Simulation summary

| crystal | space group | case | method | remark | electron effective mass [m_e] |
|---|---|---|---|---|---|
| tetragonal AlCd₂NaS₄ | I4̄2m | - | DFT (r2SCAN) | - | 0.23 |
| monoclinic Cs₃LaLu₂S₆ | Cm | - | DFT (LDA) | doubtful | 0.51 |
| rhombohedral GeNi₂SiTi₂ | R3m | - | DFT (r2SCAN) | - | 0.94 |
| tetragonal B₃N₂P | I4̄m2 | - | GAM | - | 0.48 |
| orthorhombic AgAuLi₂S₄Ti | I222 | - | SG4 | - | 0.55 |
| monoclinic MgO₆Sr₅ | C2/m | - | HLE17 | doubtful | 0.62 |
| tetragonal Ag₂BiGaTe₄ | I4̄ | - | DFT-PBEsol | - | 0.28 |
| kesterite Ag₂S₄SiZn | - | - | HISS | - | 0.24 |
| tetragonal H₂SeSr₂ | I4/mmm | - | DFT (r2SCAN) | - | 0.45 |
| trigonal Ba₃O₉SnZr₂ | P3̄m1 | - | DFT (r2SCAN) | - | 0.85 |
| monoclinic BeCdHgSe₃ | Cm | - | DFT (r2SCAN) | - | 0.11 |
| hexagonal Br₂HLu | P6₃/mmc | - | LDA+U | doubtful | 0.68 |
| tetragonal Au₂CuPS₄ | I4̄ | - | r²SCAN+D3(BJ) | - | 0.15 |
| rhombohedral GeNa₂O₆Te | R3̄ | - | DFT (r2SCAN) | - | 0.58 |
| monoclinic AgSSb | C2/m | - | hybrid DFT (HSE06) | doubtful: the gap is so narrow that the bands may be inverted | 0.23 |
| rhombohedral O₂Pt₃S₄ | R3 | - | rVV10 | - | 0.56 |
| tetragonal CdS₃Zn₂ | I4̄m2 | ε_biax = +0.75% in the (001) plane | DFT (r2SCAN) | - | 0.18 |
| rhombohedral H₄Lu₂Te | R3̄m | - | optB86b-vdW+SOC | - | 0.64 |
| tetragonal BrCs₂I₄OTa | I4mm | - | WC | - | 0.59 |
| rhombohedral As₂S₂Se | R3̄m | - | TASK | - | 0.22 |
| orthorhombic Cd₂Mg₂STe₃ | Pmm2 | - | DFT-PBEsol | - | 0.13 |
| orthorhombic Be₃HgSTe₃ | Amm2 | - | r²SCAN+rVV10 | - | 0.15 |
| monoclinic Al₂Ga₂S₇Sr₂Te | Cm | - | DFT-PBEsol | - | 0.38 |
| tetragonal Cs₂I₅MoO | I4mm | - | DFT (r2SCAN) | not the ground state | 1.26 |
| orthorhombic InIrS | Pmn2₁ | - | DFT-PBEsol | doubtful | 0.66 |
| orthorhombic CaHf₂O₆Zn | Imm2 | - | hybrid DFT (HSE06) | - | 0.45 |
| orthorhombic Cd₃Se₂Te₂Zn | Amm2 | - | DFT-PBEsol | - | 0.05 |
| rhombohedral BaBi₂O₆Zr | R3̄ | - | DFT-PBEsol | doubtful | 0.63 |
| triclinic Ba₃O₄S₅Sc₂Zr | P1 | - | DFT (LDA) | - | 2.23 |
| monoclinic Cs₄H₄S₂SeTe | Cm | - | DFT (r2SCAN) | - | 0.50 |
| orthorhombic InLaSe₂ | Pmn2₁ | - | hybrid DFT (HSE06) | - | 1.79 |
| orthorhombic Hg₂S₂Se₂Ti | Fmm2 | - | DFT-PBEsol | - | 0.36 |